Calculated properties

According to HISS + one-dimensional multiphonon theory with HSE06 coupling, Al on Si's site next to Si on N's site in beta-Si3N4 (P63/m) (on the N site with 3 Si neighbours at a mean 1.73 Å, net spin 1 μB at charge +3 and 0 μB at charge +2, in a metastable form at charge +2) (remark: one charge is never the lowest (negative U); the repulsion is overstated; such values missed their lab check badly, and real capture can be far faster) has a σ_p (direct multiphonon, 300 K, q = +2) of 2.4e-22 cm².

According to HISS + one-dimensional multiphonon theory with HSE06 coupling, a tin substitutional on gallium paired with hydrogen in an interstitial position in wurtzite GaN (P6_3mc, hexagonal) (total magnetic moment 1 μB for q = +1 and 0 μB for q = 0, metastable configuration at q = 0) (remark: one charge is never the lowest (negative U); such values missed their lab check badly, and real capture can be far faster) has a direct multiphonon-emission cross section for conduction-band electron capture at 300 K, q = +1 of 6.8e-14 cm² and a σ_p (direct multiphonon, 300 K, q = 0) of 1.7e-23 cm².

At the HSE06 + one-dimensional multiphonon theory level, a silicon substitutional on hafnium paired with a missing oxygen atom in hafnium zirconium oxide (HfZrO4) (Pc, monoclinic) (at an O site coordinated by 2 Hf and 1 Zr (mean distance 2.11 Å), magnetic moment 0 μB in charge state 0 and 1 μB in charge state -1, metastable configuration in charge state 0) (remark: one vibration describes it poorly; near or past the s-wave limit, so it only shows fast capture; such values missed their lab check badly, and real capture can be far faster) shows a direct multiphonon-emission cross section for conduction-band electron capture at 300 K, q = 0 of 1.4e-13 cm², a direct multiphonon-emission cross section for conduction-band electron capture at 150 K, q = 0 of 2.1e-13 cm², a direct multiphonon-emission cross section for conduction-band electron capture at 450 K, q = 0 of 9.9e-14 cm², a direct multiphonon electron capture coefficient at 300 K for the defect in charge state 0 of 1.2e-06 cm³/s and an E_a of the electron capture cross section around 300 K, defect initially in charge state 0 of -0.02 eV.

At the DD-r2SCAN + one-dimensional multiphonon theory with HSE06 coupling level, a carbon substitutional on silicon paired with hydrogen in an interstitial position in α-quartz SiO2 (P3_221, trigonal) (total magnetic moment 1 μB for q = 0 and 0 μB for q = -1, metastable configuration at q = -1) (remark: it has rearranged away from the named sites; one charge is never the lowest (negative U); such values missed their lab check badly, and real capture can be far faster) shows a direct multiphonon-emission cross section for conduction-band electron capture at 300 K, q = 0 of 4.2e-14 cm².

At the r2SCAN + one-dimensional multiphonon theory with HSE06 coupling level, a molybdenum substitutional on germanium in rutile GeO2 (P4_2/mnm, tetragonal) (M_tot = 1 μ_B at q = +1, M_tot = 2 μ_B at q = 0) (remark: other routes probably dominate; depends on where the coupling is taken; such values missed their lab check badly, and real capture can be far faster) shows a σ_p (direct multiphonon, 300 K, q = 0) of 1e-20 cm².

At the r2SCAN + one-dimensional multiphonon theory with HSE06 coupling level, antisite carbon on the silicon sublattice paired with a fluorine substitutional on carbon in 4H-SiC (hexagonal Si site plus cubic (k) C site, M(q = 0) = 1 μ_B, M(q = -1) = 0 μ_B) (remark: such values missed their lab check badly, and real capture can be far faster) shows a direct multiphonon-emission cross section for conduction-band electron capture at 300 K, q = 0 of 2.2e-15 cm².

At the r2SCAN + one-dimensional multiphonon theory with HSE06 coupling level, a molybdenum substitutional on aluminum in α-Al2O3 (R-3c, rhombohedral) (M_tot = 3 μ_B at q = 0, M_tot = 2 μ_B at q = -1) (remark: the carrier changes its orbital on the way; from an extrapolated curve; such values missed their lab check badly, and real capture can be far faster) shows a direct multiphonon-emission cross section for conduction-band electron capture at 300 K, q = 0 of 1.1e-16 cm².

According to DD-r2SCAN + one-dimensional multiphonon theory with HSE06 coupling, an aluminum substitutional on hafnium in hafnium oxide (HfO2) (Pca2_1, orthorhombic) (M_tot = 2 μ_B at q = +1, M_tot = 1 μ_B at q = 0) (remark: the same atoms are lower as another defect; from an extrapolated curve; near or past the s-wave limit, so it only shows fast capture; such values missed their lab check badly, and real capture can be far faster) has a σ_p (direct multiphonon, 300 K, q = 0) of 2e-14 cm².